{"compound": "alpha-Al2O3", "space_group": "R-3c", "system": "Ga on Al's site next to Ga on Al's site, charge -1, spin 1/2, about C1 symmetry, nucleus: O with 2 Al at 1.79 to 1.86 Å and 2 Ga at 1.99 to 2.00 Å, 2.0 Å from the atom with the most spin", "method": "DD-PBE0 on HSE06 geometries", "remark": "this charge is never the stable one", "isotropic ¹⁷O hyperfine coupling a [MHz]": -189, "axial ¹⁷O hyperfine coupling b (A∥ = a + 2b) [MHz]": -16.4, "net spin on the atom (in its Voronoi cell) [electrons]": 0.110}
{"compound": "α-quartz silica", "system": "Al at the Si position paired with Na at an interstitial site, charge +1, spin 1/2, about C1 symmetry, nucleus: O with 1 Si at 1.61 Å and 1 Al at 1.72 Å, 2.52 Å from the atom with the most spin", "method": "r²SCAN on HSE06 geometries", "remark": "HSE06, which gave the structure, may spread the hole too far; in a test radical the isotropic part was over 25% off the all-electron value", "isotropic ¹⁷O hyperfine coupling a [MHz]": -30.9, "axial ¹⁷O hyperfine coupling b (A∥ = a + 2b) [MHz]": -43.0}